Within HSE06 hybrid DFT, Li on Zn's site next to interstitial F in InGaZnO4 [P2/m] (Ga and Zn ordered in rows, charge -1, spin 1/2, about C1 symmetry, nucleus: Li with 1 F at 1.80 Å and 3 O at 1.96 to 2.00 Å, part of the defect, 2.68 Å from the atom with the most spin) is found to have a principal ⁷Li hyperfine value (smallest in size) of 1.66 MHz, a principal ⁷Li hyperfine value (middle in size) of -1.76 MHz and a principal ⁷Li hyperfine value (largest in size) of -2.30 MHz.

Within HSE06-D3(BJ), the band of the Al-O stretch of OH bonded to two Al (one mode per cell) at the reacting site after the step O-H* + SiMe3Cl → O-SiMe3* + HCl on hydroxylated (0001) surface of α-Al2O3 at a bridging OH coverage of 15.3 nm⁻² (simulation cell of 1.4 nm²) (remark: such values missed their lab check in r2SCAN+rVV10; the product may have lower forms; less sure, as it couples to atoms that were held) is found to have a harmonic wavenumber of 665 cm-1.

Within RPBE, a 6-atom In cluster on Ir(111) (unreacted with the surface) (remark: the same calculation in r2SCAN+rVV10 missed its lab check; a larger cell may hold a lower, longer shape) is found to have an energy of the heaped or upright form less the flat-lying form of 0.69 eV.

Within r²SCAN-D4//ωB97M-V, the gas-phase reaction Mo(thd)3 + NH3 → Mo(NH2)(thd)2 + Hthd (thd: 2,2,6,6-tetramethyl-3,5-heptanedionato) (remark: not checked against measurements; the saddle lies below the separated products; a lower saddle may have been missed; the barrier from the reactants' complex may be much higher) is found to have an activation enthalpy at 298 K (one step, from separated reactants) of 154.7 kJ/mol.

A substitutional mercury impurity at the silicon site in α-quartz SiO2 [P3_221] (charge -1, spin 1/2, about C2 symmetry, nucleus: Si with 4 O at 1.58 to 1.64 Å, 3.38 Å from the atom with the most spin, mean of 2 alike) was studied in DD-PBE0 on HSE06 geometries (remark: the isotropic part lacks core polarization), where its isotropic ²⁹Si hyperfine coupling a equals 8.82 MHz and its axial ²⁹Si hyperfine coupling b (A∥ = a + 2b) equals -1.34 MHz.

the reaction SiH3CH3* → CH3* + SiH3* on Si-terminated NbSi2(10-12) precovered with 7.8 CH3 per nm² (A = 1.53 nm²) was studied in optB88-vdW//rev-vdW-DF2 (remark: not checked against measurements; the surface itself rearranges; the layer rearranges into a higher form than its reference, and a lower one may exist; may include a further rebuilding of the surface), where its reaction energy (each species adsorbed separately) equals 0.66 eV.

Within r2SCAN meta-GGA, a Ga atom (bonded to 4 O; 3.44 Å from the defect) at interstitial H (charge -1; as a hydroxyl; nearest metals Ga at 2.4 Å, Zn at 2.5 Å, Zn at 2.5 Å, Ga at 2.6 Å and Ga at 2.7 Å) in amorphous GaZnO_x (Ga/Zn = 5/1) (remark: not checked against measurements; a learned potential made the glass; metals trap two of the electrons; includes a lasting rearrangement of the glass; without the cell's charged background, about 0.2 eV higher per unit of positive charge; with the core hole its sign may differ) is found to have an initial-state Ga 1s binding-energy shift (relative to its element's mean in the defect-free film) of -0.05 eV and an initial-state Ga 1s binding-energy shift (relative to the same atom without the defect) of 0.25 eV.

Within r²SCAN on HSE06 geometries, the complex formed by selenium at a substitutional site and the fluorine interstitial in Si (charge 0, spin 1/2, about Cs symmetry, nucleus: Si with 4 Si at 2.34 to 2.36 Å, 5.79 Å from the atom with the most spin, mean of 2 alike) (remark: probably depends on the cell's size; sensitive to the k-mesh; the isotropic part lacks core polarization) is found to have an isotropic ²⁹Si hyperfine coupling a of -14.9 MHz and an axial ²⁹Si hyperfine coupling b (A∥ = a + 2b) of -0.23 MHz.

Within HISS, interstitial H in amorphous In-Mg oxide (In:Mg = 5:1) (remark: a learned potential made the glass; not checked against measurements) is found to have a standard deviation over sites of the transition level (+1/-1, counting only the hydride at -1) of 0.22 eV.

An In atom (bonded to 6 O; 2.66 Å from the defect) at interstitial H (charge +1; as a hydroxyl; nearest metals In at 2.6 Å, In at 2.7 Å, In at 2.7 Å, Zn at 2.9 Å and Ga at 2.9 Å) in amorphous In-Ga-Zn-O (In:Ga:Zn = 5:1:6) was studied in HSE06 on r²SCAN geometries (remark: such values missed their lab check, which had only other elements; a learned potential made the glass; includes a lasting rearrangement of the glass), where its quadrupole coupling C_Q of ¹¹⁵In equals 298 MHz.

oxygen-deficient Hf0.75Zr0.25O2 in the antipolar Pbca phase, with 6.25% of oxygen sites empty and no charge compensation (zero pressure, one Hf24Zr8O60 SQS) was studied in r²SCAN+rVV10 (remark: not checked against measurements), where its shortest edge of the pseudocubic cell equals 5.002 Å, its middle edge of the pseudocubic cell equals 5.024 Å and its longest edge of the pseudocubic cell equals 5.225 Å.

Substitutional Ru on the W site at the maximum of the generalized stacking fault energy (GSFE) curve for 1/2[11-1] slip on the (112) plane in W [Im-3m] was studied in RPBE on r²SCAN geometries (remark: not checked against measurements), where its segregation energy (on the site nearest the fault plane, negative if bound) equals -0.918 eV.